Within PET-OMat-S (machine-learned potential), Zr5Mo (C2/m) (remark: without LO-TO splitting) is found to have a highest-frequency Γ mode without LO–TO splitting of 181 1/cm. GaLi₂BS₄ (I-4, #82) was studied in r2SCAN meta-GGA, where its mean atomic volume equals 17.4 Å3/atom. Co₄TiSc (F-43m, #216) was studied in GGA-PBEsol, where its bulk elastic modulus equals 204 GPa. Zn₂SrCl₂F₄ (Cm, #8) was studied in SevenNet-0+D3(BJ) (machine-learned potential), where its E_f equals -2.43 eV/atom. Within GGA-PBEsol, AlCuY₂ (Fm-3m, #225) is found to have a density of states within about 0.2 eV of the Fermi energy of 0.911 states/eV per atom, a Fermi-surface average of v_F of 2.450 10⁵ m/s, an arithmetic mean of the Voigt and Reuss shear moduli of 32.24 GPa, a Young's modulus (Voigt–Reuss–Hill average) of 83.81 GPa, an elastic stiffness coefficient c11 of 96.64 GPa and an elastic stiffness coefficient c12 of 56.39 GPa. Within DFT-LDA, CsKO (P4/nmm, #129) is found to have a m_e* of 0.48 m0. CoMnLa₂Si₆ (Amm2, #38) (-0.75% (001) biaxial strain) was studied in GGA-PBEsol (remark: without LO-TO splitting), where its highest-frequency Γ mode without LO–TO splitting equals 404 1/cm. Within DFT-LDA, Pd5Al3 (Cmmm) is found to have a density of states within about 0.2 eV of the Fermi energy of 0.336 states/eV per atom. Within HSE06 hybrid DFT, TlY₂CsTe₄ (P-6m2, #187) (remark: without LO-TO splitting) is found to have a highest-frequency Γ mode without LO–TO splitting of 193 1/cm. Within MS2, PdAuO2 (P63/mmc) is found to have a calculated band gap of 0.00 eV. VTaZnO₆ (P1, #1) (+1% (001) biaxial strain) was studied in GGA-PBEsol, where its mean atomic volume equals 14.5 Å3/atom. CaNiS2 (Cmcm) was studied in GGA-PBEsol, where its mean atomic volume equals 19.1 Å3/atom. Within PBEsol+SOC, Cs2Pd2CoS4 (Fmmm) is found to have a maximum local spin moment of 0.969 μB and a maximum absolute local orbital moment of 0.166 μB. AlP (P42/mnm) (+3% uniaxial strain along [001]) was studied in PET-OMAD-S (machine-learned potential), where its E(ε) − E(0) equals 6.527 meV/atom and its uniaxial normal stress (compression negative) equals 3.299 GPa. HfTiO (P3m1) (on the lattice of HfZrO) was studied in DFT-LDA, where its density of states within about 0.2 eV of the Fermi energy equals 0.393 states/eV per atom and its Fermi-surface average of v_F equals 3.809 10⁵ m/s. Within PET-OMAD-S+D3(BJ) (machine-learned potential), delafossite CuYO₂ (R-3m, #166) (+1.6% (0001) biaxial strain) is found to have an E(ε) − E(0) of 4.722 meV/atom and an average in-plane normal stress (+ tensile, − compressive) of 3.124 GPa.